beta-diniobium nitride by DFT (PBEsol) => square-wire resistivity ρ (w = 8 nm, T = 300 K) 33.0 micro-ohm cm
rhombohedral In3Se4 in R-3m by DFT (PBEsol) => square-wire resistivity ρ (w = 8 nm, T = 300 K) 65.6 micro-ohm cm
trigonal Al3CoCu in P3m1 by DFT (PBEsol) => square-wire resistivity ρ (w = 8 nm, T = 300 K) 20.0 micro-ohm cm
hexagonal BiCZr2 in P63/mmc by DFT (PBEsol) => square-wire resistivity ρ (w = 8 nm, T = 300 K) 21.7 micro-ohm cm
Ta2Nb2C3 in C2/m by DFT (PBEsol) => square-wire resistivity ρ (w = 8 nm, T = 300 K) 32.6 micro-ohm cm
orthorhombic Ag10Al2Ca in Fmmm by DFT (PBEsol) => square-wire resistivity ρ (w = 8 nm, T = 300 K) 23.6 micro-ohm cm
hexagonal AsSc2Te in P63/mmc by DFT (PBEsol) => square-wire resistivity ρ (w = 8 nm, T = 300 K) 28.7 micro-ohm cm
rock-salt titanium carbide by DFT (PBEsol) => square-wire resistivity ρ (w = 8 nm, T = 300 K) 35.2 micro-ohm cm
hexagonal NSSc2 in P63/mmc by DFT (PBEsol) => square-wire resistivity ρ (w = 8 nm, T = 300 K) 22.8 micro-ohm cm
hexagonal LaPd5 in P6/mmm by DFT (PBEsol) => square-wire resistivity ρ (w = 8 nm, T = 300 K) 38.6 micro-ohm cm
tetragonal MoNTa in P4/nmm by DFT (PBEsol) => square-wire resistivity ρ (w = 8 nm, T = 300 K) 22.8 micro-ohm cm
orthorhombic Ge4La3Ni4 in Immm by DFT (PBEsol) => square-wire resistivity ρ (w = 8 nm, T = 300 K) 85.0 micro-ohm cm